DFT results

Within PET-OMat-S (machine-learned potential), AgAuIn₄Sn₄ in No. 5 (+2.4% biaxial strain in the (010) plane) is found to have a ΔE vs. the undeformed cell of 3.630 meV atom⁻¹ and an average in-plane stress (tensile positive) of 0.889 GPa.
Within MACE-MPA-0 (machine-learned potential), PdPt₃Si₄ in No. 6 (+2% biaxial strain in the (010) plane, other dimensions held) is found to have a ΔE vs. the undeformed cell of 14.07 meV atom⁻¹ and an average in-plane stress (tensile positive) of 7.001 GPa.
Within rVV10, zinc oxide in No. 123 (+1.2% biaxial strain in the (001) plane) is found to have a ΔE vs. the undeformed cell of 5.972 meV atom⁻¹ and an average in-plane stress (tensile positive) of 5.379 GPa.
Within PBEsol, GeSi₅ in No. 44 (+1% uniaxial strain along [001]) is found to have a ΔE vs. the undeformed cell of 0.743 meV atom⁻¹ and a uniaxial tensile stress (negative in compression) of 1.177 GPa.
Within PET-MAD-S 1.6+D3(BJ) (machine-learned potential), CdSeTeZn in No. 6 (+1% biaxial strain in the (001) plane) is found to have a ΔE vs. the undeformed cell of 1.302 meV atom⁻¹ and an average in-plane stress (tensile positive) of 0.736 GPa.
rutile (titanium dioxide) (+3% biaxial strain in the (110) plane) was studied in PET-MAD-S 1.6 (machine-learned potential), where its ΔE vs. the undeformed cell equals 31.68 meV atom⁻¹ and its average in-plane stress (tensile positive) equals 15.50 GPa.
Within GFN1-xTB (tight binding), 8H-SiC in P63mc (-1% biaxial strain in the (0001) plane) is found to have a ΔE vs. the undeformed cell of 3.536 meV atom⁻¹ and an average in-plane stress (tensile positive) of -5.096 GPa.
Co₄NbTa in No. 216 (-1% uniaxial strain along [001]) was studied in PET-OMat-S (machine-learned potential), where its ΔE vs. the undeformed cell equals 1.027 meV atom⁻¹ and its uniaxial tensile stress (negative in compression) equals -2.581 GPa.